Simulation summary

amorphous InGaZnO4 of low density (5.24 g/cm³), O vacancy (charge +1; the missing O was bonded to 1 In, 1 Ga and 2 Zn; nearest metals In at 1.9 Å, Zn at 2.3 Å, Zn at 2.4 Å, Ga at 2.7 Å and Zn at 3.6 Å) | LAK on r2SCAN geometries (remark: not checked against measurements; a learned potential made the glass; this form is never the stable one in HSE06) | second-moment width √M$_2$ of the full In, Ga and H ESR hyperfine envelope: 586.4 mT | square root of the second central moment of the full EPR spectrum due to In, Ga and H hyperfine interactions without the nucleus contributing most: 17.0 mT | normalized participation ratio of the spin density (~170-atom cell): 0.031